Calculated properties

Within r2SCAN, Mg₄Cu₂In₃ [C2/m] is found to have a number of electrons in occupied 3d states per Cu atom of 9.8, an EF-referenced center of mass of the occupied Cu 3d partial DOS of -3.53 eV, a number of electrons in occupied 5s states per In atom of 1.5, an EF-referenced center of mass of the occupied In 5s partial DOS of -5.76 eV, a number of electrons in occupied 5p states per In atom of 3.0 and an EF-referenced center of mass of the occupied In 5p partial DOS of -2.94 eV.

HfZr₅N₃ [Cmmm] was studied in r2SCAN, where its density of states at the Fermi level equals 0.42 per eV per atom.

Within r2SCAN, FrRb₄Au₅ [P4/mmm] is found to have an EFG Vzz (Fr) of -6.80 ×10²¹ V/m² and an electric field gradient asymmetry η at the francium nucleus of 0.00.

Within r2SCAN+U, TaV₂O₆ [P1] is found to have an E above hull of 87 meV atom⁻¹, a calculated density of 6.12 g cm⁻³ and a formation energy per atom including spin-orbit coupling of -2.705 eV/atom.

Within r2SCAN, MgPd₂In₂ [P4/mbm] is found to have a NN Pd–In separation of 2.71 angstrom and a NN Mg–Pd separation of 2.81 angstrom.

Within r2SCAN+U+rVV10, AgCu₂Br₆ [C2/c] is found to have a density of states at the Fermi level of 0.53 per eV per atom.

Within r2SCAN, ordered Hf₀.₅Zr₀.₅N [R-3m] (remark: metallic, and in good metals electrons carry most of the heat) is found to have a carrier thermal conductivity at 300 K according to the Wiedemann–Franz law of 39 W/(m K), a ratio of bulk to shear moduli (K/G) of 1.67, a speed of sound (longitudinal) of 6.82 km s⁻¹, a transverse sound velocity of 3.93 km s⁻¹, an average sound velocity of 4.36 km s⁻¹, a T_Debye of 570 K and a minimum lattice thermal conductivity of 1.6 W/(m K).

Ag₃Fe₂Br₈ [C2/m] was studied in r2SCAN+U+rVV10, where its NN Fe–Br separation equals 2.41 angstrom and its NN Ag–Br separation equals 2.70 angstrom.

Within r2SCAN, V₁₄CrIr [Cmmm] is found to have a μ_0M_s of 0.035 T and a spin polarisation P(EF) of 9 %.

Within r2SCAN, FeCo [Fd-3m] is found to have a CIELAB lightness L* of 81, a colour parameter a* of 1, a CIELAB b* of 5 and a C* of 5.

Within r2SCAN, AgAu₆Ga₂ [Amm2] is found to have a density of states at the Fermi level of 0.28 per eV per atom.

Fr4Ca3Br10 [I4/mmm] was studied in r2SCAN+rVV10, where its ⟨q_Bader⟩(Fr) equals 0.87 e, its ⟨q_Bader⟩(Ca) equals 1.55 e and its ⟨q_Bader⟩(Br) equals -0.81 e.